{"compound": "monoclinic zirconia", "system": "defect pair of a strontium-for-zirconium substitution and a tantalum-for-zirconium substitution, charge 0, spin 1/2, about C1 symmetry, nucleus: O with 2 Zr at 2.04 to 2.10 Å, 1 O at 2.09 Å and 1 Sr at 2.38 Å, with the most spin", "method": "PBEsol on HSE06 geometries", "remark": "this charge is never the stable one", "isotropic ¹⁷O hyperfine constant A_iso [MHz]": -38.2, "anisotropic part b of the ¹⁷O hyperfine interaction (A∥ = a_iso + 2b) [MHz]": -74.5, "nuclear quadrupole coupling constant of ¹⁷O [MHz]": -7.05, "spin-up minus spin-down electron count in the atom's Voronoi cell [electrons]": 0.475}
{"compound": "the reaction CH3N(CH)CH3* → N(CH3)2* + CH* on Al/Cu-terminated θ-CuAl2(101)", "method": "rev-vdW-DF2", "remark": "not checked against measurements", "reaction energy relative to isolated adsorbed species, without coadsorbate interactions [eV]": -0.52}
{"compound": "substitutional F at the O site in low-density amorphous InGaZnO4 (ρ = 5.24 g/cm³)", "system": "site: O, original coordination: 2 Zn (1.99, 2.00 Å) + 2 In (2.05, 2.16 Å), Fermi level: CBM, reference states: ½F2 and ½O2", "method": "r2SCAN meta-GGA", "remark": "a learned potential made the glass; not checked against measurements; one site in one model; includes a lasting rearrangement of the glass", "E_form, charge state +1 [eV]": -1.47}
{"compound": "CH3CH(CH3)OH* → CH3CH(CH2)OH* + H* on EtCp-precovered Mo(110) (2.3 EtCp/nm²)", "system": "A = 1.75 nm²", "method": "RPBE//rev-vdW-DF2", "remark": "the clean surface's cell may differ in width", "change in transition-state energy from the clean surface, with both energies relative to the gas [eV]": 1.20}